Computed values

formula & symmetry & system & theory & remark & result & measured \\
\hline
Y3AlO6 & Cmc2_1, orthorhombic & at 9 GPa & r2SCAN meta-GGA & - & atomic volume 12.4 A^3/atom & - \\
Y2ZnIn & Amm2, orthorhombic & - & BEEF-vdW & - & enthalpy of formation -0.37 eV per atom & - \\
Zr3TiCo4Ge4 & Pm, monoclinic & +1.6% uniaxial strain along [100] & r2SCAN meta-GGA & - & density of electronic states g(E) within roughly 0.4 eV on either side of the Fermi level 0.678 states/eV per atom; strain-induced change in total energy 2.335 meV atom⁻¹; uniaxial stress (+ tensile, − compressive) 3.243 GPa & - \\
Ti5RuFe4 & P4/mmm, tetragonal & +2.4% uniaxial strain along [110], other dimensions held & r2SCAN meta-GGA & - & calculated energy gap 0.00 eV & - \\
KNbO3 & Pm-3m & at 8 GPa & r2SCAN meta-GGA & - & average electron effective mass 0.41 m₀ & - \\
YIrAgAl5 & C2/m & +1% uniaxial strain along [010] & r2SCAN meta-GGA & - & atomic volume 18.2 A^3/atom & - \\
germanium dioxide & Pnma, orthorhombic & - & HSE06+BSE & - & real part of the complex refractive index at 589 nm with excitonic effects 1.971 & GeO2 (amorphous): refractive index = 1.606 (fused) \\
Mn2Zr2CSi2 & I4/mmm & - & GGA-PBEsol & - & length of lattice vector a 3.763 Å; c-axis length 13.44 Å; mass density 6.292 g/cm3; average nearest-neighbor distance ⟨d_NN⟩ 2.175 Å & - \\
MnAgGa2Te4 & I-42m, tetragonal & - & GGA-PBEsol & - & density of electronic states g(E) within roughly 0.2 eV on either side of the Fermi level 0.360 states/eV per atom; spin polarization near the Fermi level -72.53 %; G_H 10.88 GPa; Young's modulus (Voigt–Reuss–Hill average) 30.00 GPa; elastic modulus C11 54.41 GPa; elastic modulus C12 32.26 GPa & - \\
Al3BNP3 & Cm & - & mBEEF & - & calculated energy gap 0.70 eV & - \\
FeCo7 & Pmmm, orthorhombic & - & r2SCAN meta-GGA & - & density of electronic states g(E) within roughly 0.2 eV on either side of the Fermi level 0.619 states/eV per atom; spin polarization near the Fermi level -62.04 %; maximum site-projected spin moment 2.853 μB & - \\
manganese hexafluorotitanate & Fm-3m, cubic & -1.5% biaxial strain in the (111) plane & GGA-PBEsol & - & net magnetic moment μ 0.62 μB/atom & - \\
FrCsMnF5 & Pmmm, orthorhombic & - & r2SCAN meta-GGA & - & atomic volume 22.2 A^3/atom & - \\
GeSi2O6 & C222 & -1.6% biaxial strain in the (001) plane & mBJ & - & average electron effective mass 0.66 m₀ & - \\
TiMo3S2Se6 & P3m1, trigonal & - & r2SCAN+D3(BJ) & - & calculated energy gap 0.00 eV & - \\
ferroelectric lithium tantalate & - & - & GGA-PBEsol & - & K_0 132 GPa & bulk modulus = 126.36 GPa (trigonal, 298 K, adiabatic, Hill average of single-crystal elastic constants) \\
Lu4AsTe3 & Cmmm, orthorhombic & - & PET-OMAD-S (machine-learned potential) & - & enthalpy of formation -1.15 eV per atom & - \\
FeCuGa2 & P4/mmm, tetragonal & +2.4% uniaxial strain along [001] & BEEF-vdW & - & atomic volume 13.4 A^3/atom & - \\
CeZnIn & P6_3/mmc, hexagonal & +2.25% biaxial strain in the (11-20) plane & r2SCAN meta-GGA & doubtful: it relaxed to a cell whose proportions differ from the given one's by over 8% & atomic volume 24.8 A^3/atom & - \\
SrMg2Ta2O8 & R3m & - & r2SCAN-L & - & atomic volume 13.9 A^3/atom & - \\
Hf4CoP & P4/mcc, tetragonal & -2.25% uniaxial strain along [001], other dimensions held & r2SCAN meta-GGA & - & density of electronic states g(E) within roughly 0.4 eV on either side of the Fermi level 0.854 states/eV per atom; uniaxial stress (+ tensile, − compressive) -5.546 GPa & - \\
Pt3Co2 & Cmmm, orthorhombic & - & r2SCAN meta-GGA & - & min. optical phonon freq. at Γ (imag. as negative) 70.07 cm⁻¹ & - \\
Ag3AsO3 & R3c, rhombohedral & - & MACE-MPA-0 (machine-learned potential) & - & G_H 14.80 GPa; Young's modulus (Voigt–Reuss–Hill average) 40.48 GPa; elastic modulus C11 58.20 GPa; elastic modulus C12 33.39 GPa; elastic modulus C13 51.23 GPa; elastic modulus C33 122.2 GPa & - \\
Zn3STe2 & C222, orthorhombic & -2.25% biaxial strain in the (001) plane & GGA-PBEsol & - & atomic volume 21.9 A^3/atom & - \\